Relaxed structures from a DFT study of Al on Si's site at the Si core of the Lomer edge dislocation in SiC (F-43m)

They can include metastable forms and reference structures, such as a clean host or a free molecule. Learned potentials proposed many of the starting structures, and made any amorphous part.

The defect in the dipole's cell (AlC280Si279, charge -1), relaxed in r2SCAN:
560
Lattice="15.3561 -15.482 -1.5404 15.3562 15.482 1.5401 0 0 12.3218" pbc="T T T"
Si 15.321 -13.819 0
C 13.918 -12.654 0
C 16.974 -12.726 0
Si 15.748 -9.398 0.001
Si 18.827 -9.442 0.002
Si 12.738 -9.321 0
Si 9.729 -9.209 0
C 14.275 -8.265 0
C 17.31 -8.303 0
C 20.422 -8.339 -0.007
C 8.187 -8.197 0
C 11.27 -8.209 0
Si 6.649 -5.163 0
Si 9.726 -5.163 0
Si 12.734 -5.072 0
Si 15.729 -4.988 0
Si 18.817 -4.947 0
Si 21.965 -4.881 0
Si 25.123 -4.882 0
C 8.188 -4.181 0
C 5.178 -4.061 0
C 11.197 -4.061 0
C 14.162 -3.906 0
C 17.211 -3.858 0
C 20.337 -3.789 0
C 26.75 -3.789 0
C 23.544 -3.692 0
Si 7.037 -1.04 -0.002
Si 9.338 -1.041 -0.002
Si 4.183 -0.676 -0.002
Si 12.192 -0.676 -0.002
Si 1.132 -0.58 0.001
Si 15.243 -0.58 0.001
Si 18.351 -0.515 0
Si 28.737 -0.515 0
Si 21.549 -0.366 0
Si 25.539 -0.366 0
C 15.072 -14.905 1.54
Si 14.075 -11.565 1.54
Si 17.124 -11.63 1.54
C 18.744 -10.563 1.54
C 15.66 -10.491 1.54
C 12.676 -10.376 1.54
Si 8.188 -7.184 1.541
Si 11.272 -7.188 1.54
Si 14.287 -7.196 1.54
Si 17.323 -7.192 1.54
Si 20.43 -7.202 1.54
Si 23.544 -7.213 1.54
C 6.641 -6.179 1.541
C 9.734 -6.179 1.54
C 12.777 -6.119 1.54
C 15.785 -6.081 1.54
C 18.862 -6.07 1.54
C 21.987 -6.033 1.54
Si 8.188 -3.176 1.54
Si 5.252 -3.016 1.54
Si 11.123 -3.016 1.54
Si 14.035 -2.818 1.541
Si 17.091 -2.756 1.54
Si 20.253 -2.666 1.54
Si 26.834 -2.667 1.54
Si 23.544 -2.539 1.54
C 6.773 -2.052 1.539
C 9.602 -2.053 1.539
C 3.933 -1.758 1.541
C 12.442 -1.757 1.54
C 15.46 -1.668 1.541
C 18.556 -1.61 1.54
C 28.532 -1.61 1.54
C 21.769 -1.48 1.54
C 25.318 -1.48 1.54
Si 6.28 1.433 1.53
Si 10.094 1.433 1.53
Si 3.066 1.602 1.541
Si 13.309 1.602 1.541
Si 16.41 1.663 1.54
Si 19.435 1.758 1.54
Si 27.652 1.758 1.54
Si 22.254 2.084 1.54
Si 24.833 2.084 1.54
C 8.187 2.309 1.472
C 4.797 2.652 1.542
C 11.578 2.652 1.542
C 14.757 2.756 1.541
C 17.813 2.828 1.54
C 20.7 3.046 1.54
C 26.387 3.046 1.54
C 23.544 3.321 1.54
Si 12.904 6.04 1.542
Si 15.984 6.084 1.541
Si 18.993 6.161 1.541
Si 22.002 6.273 1.54
C 8.188 7.111 1.542
C 11.309 7.143 1.533
C 14.421 7.179 1.54
C 17.456 7.217 1.54
C 20.461 7.273 1.54
Si 18.997 10.41 1.54
Si 12.914 10.535 1.54
Si 16.002 10.494 1.541
C 14.52 11.624 1.54
C 17.569 11.576 1.541
Si 6.608 5.944 1.554
Si 9.767 5.944 1.554
Si 15.321 -13.819 3.081
C 13.918 -12.654 3.081
C 16.974 -12.726 3.08
Si 15.748 -9.398 3.08
Si 18.827 -9.442 3.079
Si 12.738 -9.321 3.08
Si 9.729 -9.209 3.081
C 14.275 -8.265 3.081
C 17.31 -8.303 3.081
C 20.422 -8.339 3.088
C 8.187 -8.197 3.081
C 11.27 -8.209 3.081
Si 6.649 -5.162 3.081
Si 9.726 -5.162 3.081
Si 12.734 -5.071 3.081
Si 15.729 -4.987 3.081
Si 18.817 -4.946 3.081
Si 21.965 -4.881 3.08
Si 25.123 -4.881 3.08
C 8.188 -4.18 3.081
C 5.179 -4.06 3.081
C 11.196 -4.06 3.08
C 14.162 -3.905 3.081
C 17.211 -3.857 3.081
C 20.337 -3.789 3.081
C 26.751 -3.789 3.081
C 23.544 -3.692 3.081
Si 7.04 -1.041 3.081
Si 9.335 -1.042 3.08
Si 4.192 -0.669 3.081
Si 12.182 -0.669 3.08
Si 1.135 -0.579 3.081
Si 15.24 -0.579 3.081
Si 18.349 -0.514 3.081
Si 28.738 -0.514 3.08
Si 21.548 -0.366 3.081
Si 25.539 -0.366 3.08
C 5.91 0.378 3.081
C 10.464 0.378 3.081
C 2.807 0.516 3.081
C 13.568 0.516 3.08
C 16.659 0.577 3.081
C 19.758 0.672 3.081
C 27.329 0.673 3.08
C 22.724 1.067 3.081
C 24.363 1.067 3.081
Al 8.187 3.567 3.08
Si 4.916 3.778 3.081
Si 11.459 3.778 3.081
Si 14.607 3.852 3.081
Si 17.657 3.917 3.081
Si 20.609 4.098 3.081
Si 26.479 4.099 3.08
Si 23.544 4.286 3.08
C 6.522 4.838 3.081
C 9.853 4.837 3.081
C 12.986 4.919 3.081
C 16.071 4.991 3.081
C 19.055 5.106 3.081
C 22.014 5.267 3.081
C 25.074 5.267 3.08
Si 11.301 8.279 3.081
Si 14.408 8.29 3.081
Si 17.445 8.286 3.081
Si 20.459 8.294 3.081
C 9.744 9.449 3.081
C 12.869 9.412 3.081
C 15.946 9.401 3.081
C 18.954 9.363 3.081
Si 14.64 12.726 3.081
Si 17.696 12.663 3.081
C 16.271 13.814 3.081
C 15.07 -14.906 4.621
Si 14.077 -11.565 4.62
Si 17.128 -11.632 4.619
C 18.761 -10.562 4.62
C 15.666 -10.491 4.62
C 12.678 -10.376 4.621
Si 8.188 -7.184 4.621
Si 11.273 -7.188 4.621
Si 14.287 -7.196 4.621
Si 17.324 -7.192 4.621
Si 20.43 -7.201 4.621
Si 23.544 -7.214 4.616
C 6.641 -6.179 4.621
C 9.734 -6.179 4.621
C 12.777 -6.12 4.621
C 15.786 -6.081 4.621
C 18.862 -6.069 4.623
C 21.987 -6.034 4.621
Si 8.188 -3.176 4.622
Si 5.252 -3.016 4.621
Si 11.123 -3.016 4.621
Si 14.035 -2.818 4.62
Si 17.091 -2.756 4.621
Si 20.253 -2.666 4.621
Si 26.834 -2.667 4.621
Si 23.544 -2.539 4.621
C 6.773 -2.052 4.622
C 9.602 -2.053 4.622
C 3.933 -1.758 4.621
C 12.442 -1.757 4.621
C 15.46 -1.668 4.621
C 18.556 -1.61 4.621
C 28.532 -1.61 4.621
C 21.769 -1.48 4.621
C 25.318 -1.48 4.621
Si 6.281 1.433 4.631
Si 10.094 1.433 4.631
Si 3.066 1.602 4.62
Si 13.309 1.602 4.62
Si 16.41 1.663 4.621
Si 19.435 1.758 4.621
Si 27.652 1.758 4.621
Si 22.254 2.084 4.621
Si 24.833 2.084 4.621
C 4.797 2.652 4.619
C 11.578 2.652 4.62
C 14.757 2.756 4.621
C 17.813 2.828 4.621
C 20.7 3.046 4.621
C 26.387 3.046 4.621
C 23.544 3.321 4.621
Si 6.608 5.944 4.607
Si 9.767 5.944 4.607
Si 12.904 6.04 4.619
Si 15.984 6.084 4.62
Si 18.993 6.161 4.621
Si 22.002 6.273 4.621
C 8.188 7.111 4.619
C 11.309 7.143 4.628
C 14.421 7.179 4.621
C 17.456 7.217 4.621
C 20.461 7.273 4.621
Si 18.998 10.411 4.621
Si 12.914 10.535 4.621
Si 16.002 10.495 4.621
C 14.52 11.625 4.621
C 17.569 11.576 4.621
C 8.187 2.309 4.69
Si 15.318 -13.82 6.161
C 13.917 -12.653 6.161
C 16.97 -12.725 6.161
Si 15.75 -9.398 6.16
Si 18.831 -9.444 6.159
Si 12.739 -9.321 6.161
Si 9.729 -9.209 6.161
C 20.432 -8.353 6.16
C 14.277 -8.266 6.161
C 17.314 -8.305 6.161
C 8.187 -8.197 6.161
C 11.271 -8.21 6.161
Si 6.649 -5.163 6.161
Si 9.726 -5.163 6.161
Si 12.734 -5.072 6.161
Si 15.73 -4.988 6.161
Si 18.818 -4.947 6.162
Si 21.966 -4.882 6.161
Si 25.122 -4.882 6.161
C 8.188 -4.181 6.162
C 5.178 -4.061 6.161
C 11.197 -4.061 6.161
C 14.163 -3.906 6.161
C 17.212 -3.858 6.162
C 20.338 -3.789 6.161
C 26.75 -3.789 6.161
C 23.544 -3.692 6.161
Si 7.037 -1.04 6.163
Si 9.338 -1.041 6.163
Si 4.183 -0.676 6.163
Si 12.192 -0.675 6.163
Si 1.132 -0.58 6.161
Si 15.243 -0.58 6.161
Si 18.351 -0.514 6.161
Si 28.737 -0.514 6.161
Si 21.549 -0.365 6.161
Si 25.539 -0.365 6.161
C 5.889 0.367 6.166
C 10.485 0.367 6.166
C 2.801 0.515 6.161
C 13.573 0.515 6.16
C 16.661 0.576 6.161
C 19.759 0.673 6.161
C 27.328 0.673 6.161
C 22.725 1.068 6.161
C 24.363 1.068 6.161
Si 8.187 3.542 6.154
Si 4.915 3.758 6.156
Si 11.46 3.758 6.156
Si 14.603 3.85 6.16
Si 17.655 3.917 6.161
Si 20.608 4.099 6.161
Si 26.48 4.099 6.161
Si 23.544 4.286 6.161
C 6.597 4.778 6.157
C 9.778 4.778 6.157
C 12.97 4.92 6.16
C 16.066 4.991 6.161
C 19.053 5.106 6.161
C 22.013 5.267 6.161
C 25.074 5.268 6.161
Si 11.301 8.281 6.162
Si 14.407 8.29 6.161
Si 17.444 8.286 6.161
Si 20.458 8.294 6.161
C 9.744 9.448 6.162
C 12.869 9.413 6.164
C 15.945 9.401 6.161
C 18.954 9.363 6.161
Si 14.64 12.726 6.161
Si 17.695 12.663 6.161
C 16.271 13.814 6.161
C 15.069 -14.906 7.701
Si 14.076 -11.565 7.701
Si 17.127 -11.632 7.701
C 18.761 -10.561 7.701
C 15.666 -10.49 7.701
C 12.678 -10.376 7.701
Si 8.188 -7.185 7.701
Si 11.273 -7.188 7.701
Si 14.288 -7.197 7.701
Si 17.326 -7.193 7.701
Si 20.436 -7.207 7.701
Si 23.544 -7.213 7.701
C 6.64 -6.18 7.701
C 9.735 -6.18 7.701
C 12.778 -6.12 7.701
C 15.788 -6.082 7.701
C 18.866 -6.074 7.701
C 21.988 -6.036 7.701
Si 8.188 -3.178 7.702
Si 5.251 -3.018 7.702
Si 11.125 -3.018 7.702
Si 14.038 -2.821 7.701
Si 17.092 -2.756 7.701
Si 20.254 -2.666 7.701
Si 26.833 -2.666 7.701
Si 23.544 -2.538 7.701
C 6.772 -2.054 7.703
C 9.603 -2.055 7.703
C 3.929 -1.762 7.702
C 12.446 -1.761 7.702
C 15.462 -1.669 7.701
C 18.557 -1.61 7.701
C 28.531 -1.61 7.701
C 21.77 -1.48 7.701
C 25.318 -1.48 7.701
Si 6.236 1.43 7.702
Si 10.138 1.43 7.702
Si 3.053 1.598 7.7
Si 13.322 1.598 7.7
Si 16.413 1.662 7.701
Si 19.436 1.758 7.701
Si 27.651 1.758 7.701
Si 22.254 2.084 7.701
Si 24.833 2.084 7.701
C 8.188 2.408 7.717
C 4.78 2.653 7.701
C 11.594 2.653 7.701
C 14.761 2.756 7.701
C 17.814 2.829 7.701
C 20.7 3.047 7.701
C 26.387 3.047 7.701
C 23.544 3.321 7.701
Si 6.624 5.938 7.695
Si 9.751 5.938 7.696
Si 12.9 6.037 7.7
Si 15.981 6.084 7.701
Si 18.992 6.161 7.701
Si 22.002 6.273 7.701
C 8.188 7.109 7.7
C 11.299 7.129 7.701
C 14.417 7.177 7.701
C 17.454 7.216 7.701
C 20.46 7.272 7.701
Si 18.997 10.41 7.701
Si 12.914 10.535 7.702
Si 16.001 10.494 7.701
C 14.519 11.624 7.702
C 17.568 11.576 7.701
Si 15.318 -13.82 9.242
C 13.917 -12.653 9.241
C 16.97 -12.725 9.241
Si 15.75 -9.398 9.242
Si 18.831 -9.444 9.243
Si 12.739 -9.321 9.242
Si 9.73 -9.209 9.242
C 20.432 -8.353 9.242
C 14.277 -8.266 9.242
C 17.314 -8.305 9.242
C 8.187 -8.197 9.242
C 11.271 -8.21 9.241
Si 6.649 -5.164 9.241
Si 9.726 -5.164 9.241
Si 12.735 -5.073 9.241
Si 15.73 -4.989 9.241
Si 18.818 -4.947 9.24
Si 21.966 -4.882 9.242
Si 25.122 -4.882 9.242
C 8.188 -4.183 9.241
C 5.178 -4.062 9.242
C 11.197 -4.062 9.241
C 14.164 -3.908 9.241
C 17.212 -3.858 9.241
C 20.338 -3.789 9.241
C 26.75 -3.79 9.241
C 23.544 -3.692 9.241
Si 7.037 -1.042 9.242
Si 9.338 -1.042 9.241
Si 4.179 -0.679 9.242
Si 12.196 -0.679 9.241
Si 1.129 -0.581 9.242
Si 15.246 -0.581 9.241
Si 18.352 -0.515 9.241
Si 28.736 -0.515 9.241
Si 21.549 -0.365 9.241
Si 25.539 -0.366 9.241
C 5.894 0.371 9.242
C 10.48 0.371 9.242
C 2.8 0.514 9.242
C 13.575 0.514 9.242
C 16.662 0.576 9.241
C 19.76 0.673 9.242
C 27.328 0.673 9.241
C 22.725 1.068 9.241
C 24.363 1.068 9.241
Si 8.188 3.573 9.242
Si 4.911 3.759 9.242
Si 11.464 3.759 9.242
Si 14.604 3.849 9.241
Si 17.655 3.917 9.241
Si 20.608 4.099 9.241
Si 26.48 4.099 9.241
Si 23.544 4.286 9.241
C 6.596 4.783 9.242
C 9.779 4.783 9.242
C 12.97 4.92 9.241
C 16.066 4.992 9.242
C 19.053 5.106 9.241
C 22.013 5.268 9.241
C 25.074 5.268 9.241
Si 11.295 8.275 9.242
Si 14.405 8.288 9.241
Si 17.443 8.285 9.241
Si 20.458 8.294 9.241
C 9.743 9.446 9.242
C 12.865 9.408 9.241
C 15.944 9.399 9.241
C 18.953 9.362 9.241
Si 14.639 12.726 9.241
Si 17.693 12.661 9.242
C 16.269 13.813 9.241
C 15.069 -14.906 10.782
Si 14.077 -11.565 10.782
Si 17.128 -11.632 10.783
C 18.761 -10.562 10.782
C 15.666 -10.491 10.782
C 12.678 -10.376 10.782
Si 8.188 -7.184 10.782
Si 11.273 -7.188 10.782
Si 14.287 -7.197 10.782
Si 17.324 -7.192 10.782
Si 20.43 -7.201 10.781
Si 23.544 -7.214 10.786
C 6.64 -6.179 10.782
C 9.735 -6.18 10.782
C 12.778 -6.12 10.782
C 15.786 -6.082 10.782
C 18.863 -6.069 10.779
C 21.987 -6.034 10.781
Si 8.188 -3.178 10.781
Si 5.25 -3.018 10.781
Si 11.125 -3.018 10.781
Si 14.038 -2.821 10.781
Si 17.092 -2.757 10.781
Si 20.254 -2.667 10.781
Si 26.834 -2.667 10.781
Si 23.544 -2.539 10.782
C 6.772 -2.054 10.78
C 9.603 -2.054 10.78
C 3.929 -1.762 10.781
C 12.446 -1.762 10.781
C 15.462 -1.669 10.782
C 18.557 -1.611 10.782
C 28.531 -1.611 10.781
C 21.77 -1.48 10.781
C 25.318 -1.48 10.781
Si 6.236 1.43 10.781
Si 10.138 1.43 10.781
Si 3.053 1.598 10.783
Si 13.322 1.598 10.783
Si 16.413 1.662 10.782
Si 19.436 1.758 10.782
Si 27.651 1.758 10.782
Si 22.254 2.084 10.782
Si 24.833 2.084 10.782
C 8.188 2.408 10.767
C 4.78 2.653 10.782
C 11.594 2.653 10.782
C 14.761 2.756 10.782
C 17.814 2.829 10.782
C 20.7 3.047 10.782
C 26.387 3.047 10.782
C 23.544 3.321 10.782
Si 6.624 5.938 10.788
Si 9.751 5.938 10.788
Si 12.9 6.037 10.783
Si 15.981 6.084 10.782
Si 18.992 6.161 10.782
Si 22.002 6.273 10.782
C 8.188 7.109 10.783
C 11.299 7.129 10.783
C 14.417 7.177 10.782
C 17.454 7.216 10.782
C 20.46 7.272 10.782
Si 18.996 10.409 10.782
Si 12.913 10.535 10.781
Si 16.001 10.493 10.782
C 14.519 11.624 10.781
C 17.567 11.574 10.782
C 5.889 0.367 12.317
C 10.486 0.367 12.317
C 2.801 0.515 12.323
C 13.573 0.515 12.322
C 16.662 0.576 12.322
C 19.759 0.672 12.322
C 27.328 0.673 12.322
C 22.725 1.067 12.322
C 24.363 1.067 12.322
Si 8.187 3.542 12.33
Si 4.915 3.758 12.327
Si 11.46 3.758 12.327
Si 14.603 3.85 12.323
Si 17.655 3.917 12.322
Si 20.608 4.098 12.322
Si 26.48 4.099 12.322
Si 23.544 4.286 12.322
C 6.597 4.778 12.326
C 9.778 4.778 12.326
C 12.97 4.92 12.323
C 16.066 4.991 12.322
C 19.053 5.106 12.322
C 22.013 5.267 12.322
C 25.074 5.268 12.322
Si 11.301 8.281 12.322
Si 14.407 8.29 12.322
Si 17.444 8.285 12.322
Si 20.458 8.294 12.322
C 9.744 9.448 12.321
C 12.869 9.412 12.32
C 15.945 9.4 12.322
C 18.953 9.362 12.322
Si 14.639 12.725 12.322
Si 17.693 12.661 12.322
C 16.269 13.813 12.322
